Simulation summary

molybdenum dioxide, slab cut parallel to the (110) plane, thickness ≈ 10 Å, S substituted for the outermost O by HISS => density of states within about 0.2 eV of the Fermi level 0.312 states/eV per atom
rhombohedral intermetallic MgCo4Ga3(11-20) (R-3m, No. 166), 6.1 Å thick film by DFT-HSE06 => density of states within about 0.2 eV of the Fermi level 0.240 states/eV per atom, spin polarisation near the Fermi level 26.66 %, largest spin moment on one atom 1.796 μB
Ir2Co4Pt (Imm2) by DFT (LDA) => density of states within about 0.2 eV of the Fermi level 1.371 states/eV per atom, spin polarisation near the Fermi level -9.85 %, largest spin moment on one atom 1.444 μB
Nb2WMo8 (C2/m), (110) surface, 9.3 Å film by EV93 => density of states within about 0.2 eV of the Fermi level 0.867 states/eV per atom
La2Sc3 (R-3m), (11-20) surface, 3.4 Å film by DFT-PBEsol => density of states within about 0.2 eV of the Fermi level 2.957 states/eV per atom
YRu2GeSi, slab cut parallel to the (100) plane, thickness ≈ 8 Å, Co substituted for the outermost Ru by DFT-PBEsol => density of states within about 0.2 eV of the Fermi level 0.720 states/eV per atom, spin polarisation near the Fermi level -14.31 %, largest spin moment on one atom 0.796 μB
tetragonal intermetallic Sr2Pd(101) (I4/mcm, No. 140), 10.1 Å thick film by DFT-r2SCAN => density of states within about 0.2 eV of the Fermi level 0.599 states/eV per atom
hexagonal intermetallic Y2Pt3Cu(10-10) (P63/mmc, No. 194), 9.4 Å thick film by r²SCAN+SOC => density of states within about 0.2 eV of the Fermi level 0.532 states/eV per atom